Simulation summary

Calculations on an O atom (bonded to 1 In and 2 Ga; 3.00 Å from the defect) at interstitial H (charge -1; as a hydroxyl; nearest metals Ga at 2.5 Å, Zn at 2.7 Å, In at 3.0 Å, In at 3.2 Å and Zn at 3.6 Å) in a-InGaZnO4 with LAK on r2SCAN geometries (remark: such values missed their lab check; a learned potential made the glass; metals trap two of the electrons, and in HSE06 such forms are almost never as stable as charge +1; includes a lasting rearrangement of the glass) yield a quadrupole coupling C_Q of ¹⁷O of 5.08 MHz.